- LiMgAl2 (F-43m): DFT-r2SCAN magnetic moment 0.00 μ_B/atom
- YGaTe3 (Cmc21): r²SCAN+rVV10 magnetic moment 0.00 μ_B/atom
- Sc4FeAl3 (P4/mmm): DFT-r2SCAN (remark: the magnetic order is undecided) magnetic moment 0.13 μ_B/atom
- CsCl-type CoSi (Pm-3m): DFT-r2SCAN magnetic moment 0.46 μ_B/atom
- Zr2Ti3Ge4 (P21/c): DFT-r2SCAN magnetic moment 0.00 μ_B/atom
- Cs2B12I12 (R-3): DFT-r2SCAN magnetic moment 0.00 μ_B/atom
- cadmium sulfate (F-43m): DFT-r2SCAN magnetic moment 0.00 μ_B/atom
- MnNi4Ga3 (R-3m): DFT-r2SCAN magnetic moment 0.57 μ_B/atom
- Rb3BAs2 (C2/c): DFT-HSE06 magnetic moment 0.00 μ_B/atom
- Ti4SiC2 (Cmcm): DFT-r2SCAN magnetic moment 0.00 μ_B/atom
- GeSe (R-3m): r²SCAN+rVV10 magnetic moment 0.00 μ_B/atom
- Rb2K2OI2 (I4/mmm): r²SCAN+rVV10 magnetic moment 0.00 μ_B/atom
- NaAlSiO4 (Pca21): r²SCAN+rVV10 magnetic moment 0.00 μ_B/atom
- NaSi3BO8 (P-1): r²SCAN+rVV10 magnetic moment 0.00 μ_B/atom
- NaTi4Te8 (R-3m): r²SCAN+rVV10 (remark: the magnetic order is undecided) magnetic moment 0.09 μ_B/atom
- KInSe2 (I-42d): r²SCAN+rVV10 magnetic moment 0.00 μ_B/atom